Crystal & Symmetry & System & Method & Calculated band gap [eV] \\
\hline
MgAg2SiS2TeSe & Cc & - & HSE06 & 1.1 \\
SnCdLi₂ & F-43m & fixed Li₂MgSn cell & MS0 & 0.0 \\
Al2TaC2 & Immm & at 3 GPa & r2SCAN+SOC & 0.0 \\
Cu₂ZnO₃ & Cmmm & - & PBEsol & 0.0 \\
MoRbBr₆ & R-3m & - & AM05 & 0.0 \\
CaHgGe & P63mc & - & r2SCAN & 0.0 \\
Ca₄Te₃S & Pm-3m & fixed Sr₄Te₃S cell & PBEsol & 1.8 \\
SnTeS₄ & P2/m & +1.5% shear, axes [100] and [010] & evGW@r2SCAN & 1.4 \\